First-principles data

Ta2AlC MAX phase in P63/mmc, r2SCAN structure; r²SCAN + SOC + Boltzmann transport with a constant mean free path (remark: not checked against measurements); transverse orbital magnetoresistance Δρ/ρ (averaged over three axes, with field times mean free path at 100 T nm): 1.1 %; transverse orbital magnetoresistance Δρ/ρ (averaged over three axes, with field times mean free path at 1000 T nm): 50 %; longitudinal orbital magnetoresistance Δρ/ρ (averaged over three axes, with field times mean free path at 100 T nm): 0.49 %; longitudinal orbital magnetoresistance Δρ/ρ (averaged over three axes, with field times mean free path at 1000 T nm): 12 %
TiN (100) surface, bare before adsorption, with 8.4 × 10¹⁴ F atoms/cm² adsorbed, reaction 1/2 F2(g) → F(surface), surface unit cell of 0.71 nm²; r²SCAN+rVV10 (remark: not checked against measurements); mean reaction energy (from zero up to this coverage): -4.39 eV; mean reaction energy (from 5.6 per nm² up to this coverage): -4.09 eV
amorphous Al2O3 surface with an OH density of 7.2 nm⁻², reaction [C5H7O2]* + WCl5 → Cl* + [C5H7O2]WCl4 at a full inhibitor layer of acetylacetone (enol) (bound by Hacac + OH* → C5H7O2* + H2O; 3.6 per nm²), 1.11 nm² slab cell, gas phase at 10 Pa; transition-state theory on r²SCAN+rVV10 (remark: not checked against measurements; from a constrained structure, not a true saddle; one patch of a glass that a learned potential made; the slab has a lower form; the true top may be higher; with estimated vibrations); log10 of the prefactor of the reaction from the adsorbed state in s⁻¹ (400 °C): 12.1; log10 of the rate constant of the reaction from the adsorbed state in s⁻¹ (400 °C): -10.1
amorphous-phase InGaZnO4, O atom (bonded to 1 In, 1 Ga and 1 Zn; 3.19 Å from the defect) at interstitial H (charge -1; as a hydroxyl; nearest metals Ga at 2.4 Å, Zn at 2.7 Å, In at 2.7 Å, Ga at 2.9 Å and Ga at 3.0 Å); r2SCAN (remark: not checked against measurements; a learned potential made the glass; metals trap two of the electrons, and in HSE06 such forms are almost never as stable as charge +1; includes a lasting rearrangement of the glass; without the cell's charged background, about 0.2 eV higher per unit of positive charge; with the core hole its sign may differ); initial-state O 1s binding-energy shift (relative to its element's mean in the defect-free film): -0.29 eV; initial-state O 1s binding-energy shift (relative to the same atom without the defect): 0.06 eV
rutile TiO2 supercell (8 formula units) containing 1 oxygen vacancy and 2 Al substituting for Ti, (110) film, biaxial strain η = +2%, minimum-energy configuration among those sampled, Cm space group, ideal rutile coordinates with a ≤ b, single domain, strain-clamped, at 0 K; r²SCAN+rVV10 with PBEsol's Born charges and ε∞ (remark: this method missed its lab check; the cell is polar, so this may be a frozen ferroelectric's response; undoped rutile TiO2 comes out much too soft); mean static permittivity: 55.2; static permittivity normal to the film: 41.1; static permittivity along a: 43.9; static permittivity along b: 43.9; static permittivity along c: 77.9
amorphous WO3 slab with a surface OH density of 4.1 per nm², modeling the native oxide on tungsten, reaction hexyne → C6H9* + H* (by C-H scission; hexyne = 3-hexyne), 1.46 nm² surface unit cell; r²SCAN+rVV10 (remark: not checked against measurements; one patch of a glass that a learned potential made); reaction energy (from the separated reactants to the adsorbed products): 0.55 eV
substitutional Ti at a top-layer Al site of the Al/Ir-terminated IrAl(110) surface; rev-vdW-DF2; height of Ti above the clean surface's top atoms: -0.06 Å; displacement of Ti from the lattice site: 0.06 Å; distance from Ti to the nearest Ir: 2.64 Å; distance from Ti to the nearest Al: 2.98 Å; Bader charge of Ti: 1.40 e; largest displacement of a host atom: 0.09 Å
loss of the CH3C(CH2)C(CH2)CH2 ligand from Ru(CH3C(CH2)C(CH2)CH2)* to the Ru(10-15) surface, leaving Ru*; rev-vdW-DF2 (remark: this method missed its lab check; the saddle has no imaginary mode on a rigid slab; the barrier may be far too high, as the path may not begin at the reactant's lowest pose); activation barrier from the adsorbed reactant: 0.78 eV
the second transition state in the aqueous cleavage of the Si-Si bond of SiH(SiH3)2-SiH3 (a cluster model of silicon) by two HF, 3 further explicit waters, etchant at 1 mol/L, its parts already together, associative path; at this point: Si-Si breaks and H transfer; ωB97M-V/SMD//B3LYP-D4; Si-Si Wiberg bond order (bond to the leaving group): 0.13; intrinsic atomic orbital charge on the central Si: 0.68 e; intrinsic atomic orbital charge on the leaving Si: -0.11 e
amorphous-phase Ga2O3, O atom (bonded to 3 Ga; 3.35 Å from the defect) at an O vacancy holding one H (charge -1; as H on metal; the missing O was bonded to 3 Ga; nearest metals Ga at 1.7 Å, Ga at 1.8 Å, Ga at 2.5 Å, Ga at 3.0 Å and Ga at 3.7 Å); LAK on r²SCAN geometries (remark: such values missed their lab check; a learned potential made the glass; metals trap two of the electrons, and in HSE06 such forms are almost never as stable as charge +1); quadrupole coupling C_Q of ¹⁷O: 5.68 MHz
the gas-phase dissociative ionization e⁻ + SiH2Br → SiH2 + Br⁺ + 2 e⁻; r²SCAN-D4//ωB97X-D3(BJ) (remark: not checked against measurements); thermochemical threshold energy at 0 K: 15.21 eV
Hf dopant on the Zr site at the 180° (010) domain wall in orthorhombic Pca2_1 Hf0.5Zr0.5O2, wall preserving the tetragonal pattern and polar-layer registry, alternating cation layers stacked along c, defect of charge 0 at (0.5, 0, 0.5) in the nonpolar parent cell, one per 53 Å² of wall, oxygen shifting only within its metal tetrahedron as the wall advances; r²SCAN+rVV10 (remark: not checked against measurements); barrier for the wall to step through the defect (easier direction): 0.166 eV; barrier for the wall to step through the defect (harder direction): 0.197 eV; highest overall climb for the wall to pass the defect (easier direction): 0.197 eV; highest overall climb for the wall to pass the defect (harder direction): 0.197 eV; barrier for the same area of wall without the defect: 0.141 eV
Cl substituting for Ru at the Σ5 (210)[001] symmetric tilt grain boundary in CsCl-type RuAl, one solute atom per 1.19 nm²; r2SCAN (remark: not checked against measurements); segregation energy from a substitutional site in bulk RuAl (negative if bound) (most stable site): -1.38 eV
pseudomorphic Nb on bare TaC(100); r²SCAN+rVV10; biaxial misfit strain (positive if stretched) (against its own bcc (100)): -4.4 %
amorphous 5:1:3 indium-gallium-zinc oxide, Zn atom (bonded to 4 O; 3.45 Å from the defect) at an O vacancy (charge +2; the missing O was bonded to 1 Ga and 2 Zn; nearest metals Zn at 2.4 Å, Ga at 2.5 Å, Zn at 2.7 Å, Zn at 3.0 Å and Zn at 3.4 Å); LAK on r²SCAN geometries (remark: such values missed their lab check; a learned potential made the glass; includes a lasting rearrangement of the glass); quadrupole coupling C_Q of ⁶⁷Zn: 25.8 MHz
Si–N bond cleavage in the silicon nitride cluster model Si(NH2)3-N(SiH3)2 by F⁻ with NH4⁺ in aqueous solution, 1 M pre-complexed etchant, +3 explicit H2O, associative route; ωB97M-V/SMD//B3LYP-D4 (remark: this method missed its lab check; probably overstates the barrier, as another protonated group would leave first; ωB97M-V's Si-N barriers are far below those from measured etch rates); Gibbs energy barrier at 25 °C (largest rise from the reactants or any minimum reached first): 69.9 kJ/mol; log10 of the Eyring rate per bond in s⁻¹ (25 °C, 1 mol/L of preassociated etchant): 0.6